| crystal | space group | case | functional | remark | result | expt. |
|---|---|---|---|---|---|---|
| SrPd2Sb2 | P4/nmm | (100) surface, 9.3 Å film | DFT-r2SCAN | - | E_surf 0.70 J m⁻² | - |
| monoclinic Sn4AuNi | #14 | (001) facet, 13.2 Å film | DFT-r2SCAN | - | nearest-neighbor distance averaged over all atoms 2.622 Å; z_max − z_min of the slab's atomic positions 10.87 Å; minimum atomic pair distance r_min 2.502 Å | - |
| cubic AlY3 | #221 | - | PET-MAD-S 1.6 (machine-learned potential) | - | V/N 27.3 Å3/atom | - |
| tetragonal RuTi2B2 | #127 | - | SevenNet-l3i5 (machine-learned potential) | - | formation energy -0.84 eV atom⁻¹ | - |
| monoclinic Cr2MnAg2S6 | #12 | (010) facet, 15.4 Å film | DFT (LDA) | doubtful: it includes the strain energy of another functional's geometry | E_surf 0.86 J m⁻² | - |
| tetragonal Al2RhTa | #123 | (110) facet, 4.1 Å film | r²SCAN+SOC | - | E_surf 2.01 J m⁻² | - |
| Ga4SeS3 | P-6m2 | Pb substituting for Ga (site 4 of 4), 1 in 24 | DFT (LDA) | doubtful | cell spin magnetic moment 0.249 μB; largest on-site spin moment 0.030 μB | - |
| hexagonal Fe3Sc2Si | #194 | - | SevenNet-0 (machine-learned potential) | - | V/N 14.1 Å3/atom | - |
| tetragonal Co2SrC2 | #139 | - | DFT-r2SCAN | - | near-Fermi-level density of states (DOS, window half-width ≈ 0.4 eV) 0.276 states/eV per atom | - |
| AuAgPd2In2 | Cm | - | DFT-PBEsol | - | calculated band gap 0.00 eV | - |
| tetragonal germanium | #136 | (001) facet, 10.0 Å film, hydrogen-capped | DFT-PBEsol | - | calculated minimum direct band gap 1.596 eV | - |
| Zn2ZrMg | - | (110)-oriented slab, about 12 Å thick, with Hf for the outermost Mg | DFT (LDA) | - | near-Fermi-level density of states (DOS, window half-width ≈ 0.2 eV) 0.707 states/eV per atom | - |
| monoclinic aluminum niobate | #15 | - | DFT-PBEsol | - | total (electronic + ionic) dielectric constant 28.4 | AlNbO4 (C2/m): static permittivity 12 (ceramic, at microwave frequency) |
| MgAs4 | P21/c | - | evGW0@r²SCAN | - | calculated band gap 0.75 eV | - |
| trigonal SnGaBaH | #156 | (11-20) facet, 9.0 Å film | DFT-PBEsol | - | VBM depth below vacuum 3.80 eV | - |
| ZrNi4P2 | P42/mnm | W substituting for Zr, 1 in 4 | MGGAC | - | near-Fermi-level density of states (DOS, window half-width ≈ 0.4 eV) 0.672 states/eV per atom | - |
| hexagonal MoMnP2 | #194 | (11-20) facet, 4.8 Å film | DFT-HSE06 | - | near-Fermi-level density of states (DOS, window half-width ≈ 0.2 eV) 0.210 states/eV per atom; spin polarization near the Fermi level 20.34 %; largest on-site spin moment 3.504 μB | - |
| tetragonal ordered HgS0.5Te0.5 | #122 | neutral Te-on-Hg antisite, 32-atom cell | DFT-PBEsol | doubtful: the moment doesn't fit the electron count, so bands are partly filled on this k-mesh | cell spin magnetic moment 0.656 μB; largest on-site spin moment 0.172 μB | - |
| orthorhombic Al2Ga3ScP6 | #21 | - | DFT-r2SCAN | - | electron effective mass 0.45 m_0 | - |
| CdZn4Se2Te3 | R3m | - | Stillinger-Weber (force field) | - | second-order elastic constant C44 21.70 GPa; ν (Hill average) 0.321; longitudinal acoustic velocity (polycrystalline average) 4.072 km/s; S-wave velocity of the polycrystalline material 2.089 km/s; Debye temperature from elastic wave velocities 232.4 K | - |
| tetragonal Ru2Sc3Mg | #123 | Ir substitutional on Ru, 1 in 8 | DFT-r2SCAN | - | lattice parameter along the a axis 3.235 Å; cell length c 10.84 Å; average nearest-neighbor distance at the 8-coordinate dopant site 2.774 Å; volumetric strain based on volume per atom 0.120 % | - |
| wakefieldite (yttrium orthovanadate) | - | W substitutional on Y, 1 in 6 | DFT-r2SCAN | doubtful | cell spin magnetic moment 2.877 μB; largest on-site spin moment 1.158 μB | - |
| hexagonal AlAu5 | #189 | (10-10) facet, 17.2 Å film | DFT-HSE06 | - | calculated band gap 0.00 eV | - |
| trigonal Zr3S2Se4 | #156 | N substitutional on Se (site 4 of 4), 1 in 16 | r²SCAN+rVV10 | - | substitutional energy 1.46 eV | - |
| trigonal Zn2Sc2O5 | #164 | neutral vacancy on the O sublattice (next to 3 Sc and 3 Zn), 36-atom cell, from the pure elements | MACE-MPA-0 (machine-learned potential) | - | E_form 5.21 eV | - |
| Y3Zn2Ga | P4/mmm | neutral Zn vacancy, 24-atom cell | HSE12s | - | near-Fermi-level density of states (DOS, window half-width ≈ 0.4 eV) 0.652 states/eV per atom | - |
| tetragonal InAu2Tm2 | #127 | - | DFT-PBEsol | - | formation energy -0.78 eV atom⁻¹ | - |
| orthorhombic ZnCdGeO4 | #24 | Si substitutional on Ge, 1 in 4 | DFT-r2SCAN | - | substitutional energy -3.54 eV | - |
| monoclinic HfKO3 | #15 | (010) facet, 11.4 Å film | DFT-r2SCAN | - | E_surf 1.41 J m⁻² | - |
| rhombohedral Te2As2Se | #166 | - | r²SCAN+D3(BJ) | - | V/N 26.5 Å3/atom | - |
| trigonal CuNi3Ca2Si2 | #156 | neutral vacancy on the Si sublattice (next to 3 Cu and 3 Ni), 32-atom cell, from the pure elements | DFT-HSE06 | doubtful: it includes the strain energy of another functional's geometry | E_form 2.92 eV | - |
| Bi3Te4 | R-3m | - | r²SCAN+D3(BJ) | - | calculated band gap 0.00 eV | - |